Calculated properties

Task: estimate the r2SCAN meta-GGA result for Y6CuSe5 (space group C2/m).
Answer: reflectivity for light of wavelength 450 nm 21 %, reflectivity for light of wavelength 550 nm 31 %, reflectivity for light of wavelength 633 nm 40 % and reflectivity for light of wavelength 650 nm 42 %

Task: estimate the r2SCAN meta-GGA result for Sc2GeSe (space group R-3m).
Answer: reflectivity for light of wavelength 450 nm 38 %, reflectivity for light of wavelength 550 nm 40 %, reflectivity for light of wavelength 633 nm 44 % and reflectivity for light of wavelength 650 nm 45 %

Q: What does r2SCAN meta-GGA give for tetragonal LaPd4As2 (space group P42/mnm, No. 136)?
A: The reflectivity for light of wavelength 450 nm is 47 %, the reflectivity for light of wavelength 550 nm is 50 %, the reflectivity for light of wavelength 633 nm is 55 % and the reflectivity for light of wavelength 650 nm is 56 %.

Task: estimate the r2SCAN meta-GGA result for tetragonal Ni4PdPt4 (space group I4/mmm, No. 139).
Answer: reflectivity for light of wavelength 450 nm 65 %, reflectivity for light of wavelength 550 nm 71 %, reflectivity for light of wavelength 633 nm 73 % and reflectivity for light of wavelength 650 nm 73 %

Task: estimate the r2SCAN meta-GGA result for LaPt2ZnGa2 (space group P-3m1).
Answer: reflectivity for light of wavelength 450 nm 41 %, reflectivity for light of wavelength 550 nm 48 %, reflectivity for light of wavelength 633 nm 56 % and reflectivity for light of wavelength 650 nm 59 %

Task: estimate the r2SCAN meta-GGA result for trigonal CaLaNi2As2 (space group P-3m1, No. 164).
Answer: reflectivity for light of wavelength 450 nm 32 %, reflectivity for light of wavelength 550 nm 46 %, reflectivity for light of wavelength 633 nm 43 % and reflectivity for light of wavelength 650 nm 42 %

Task: estimate the r2SCAN meta-GGA result for MnCo5 (space group Cmmm).
Answer: reflectivity for light of wavelength 450 nm 57 %, reflectivity for light of wavelength 550 nm 57 %, reflectivity for light of wavelength 633 nm 53 % and reflectivity for light of wavelength 650 nm 53 %

Q: What does r2SCAN meta-GGA give for K (space group Cmcm)?
A: The reflectivity for light of wavelength 450 nm is 88 %, the reflectivity for light of wavelength 550 nm is 92 %, the reflectivity for light of wavelength 633 nm is 93 % and the reflectivity for light of wavelength 650 nm is 93 %.